First-principles data

According to r2SCAN, In2Pd8Se [Immm] has a field gradient Vzz (In) of -4.50 ×10²¹ V/m², a field gradient's asymmetry (In) of 0.33, a quadrupole coupling size (In) of 83.9 MHz, a highest NQR line (In) of 13.9 MHz, a field gradient Vzz (Se) of 6.15 ×10²¹ V/m² and a field gradient's asymmetry (Se) of 0.87. According to r2SCAN, GeLa2Pd3Sn4 [P-4m2] has a states at the Fermi level per eV per atom of its element (La 5d) of 0.62, a states at the Fermi level per eV per atom of its element (La 4f) of 0.12, a states at the Fermi level per eV per atom of its element (Pd 4d) of 0.24, a states at the Fermi level per eV per atom of its element (Sn 5s) of 0.071, a states at the Fermi level per eV per atom of its element (Sn 5p) of 0.38 and a states at the Fermi level per eV per atom of its element (Ge 4s) of 0.064. According to r2SCAN+rVV10 shifted to the HSE06 gap, Cs4Au2BiAs [Amm2] has a refractive index at 589 nm (along a) of 3.87, a refractive index at 589 nm (along b) of 2.50 and a refractive index at 589 nm (along c) of 3.53. At the HSE06 level, NpS3Th [Pnma] shows a calculated band gap of 0.18 eV.